Simulation summary

r2SCAN+rVV10 gives a surface Mo atom (bonded to 10 Mo, and to N of the adsorbate; 0.2 Å above the adsorbate-free surface's top heavy atom; one of 3 alike) beside intact adsorbed W(NtBu)2(NMe2)2 on bare Mo(110) (coverage 0.65 per nm²) (remark: partly dissociated, with a bond stretched by over 18%; at best metastable, as a reacted form is lower) a shortest Mo-Mo bond distance of 2.63 Å, a longest Mo–Mo bond length of 3.22 Å and a molybdenum–nitrogen bond distance to the adsorbate of 2.17 Å.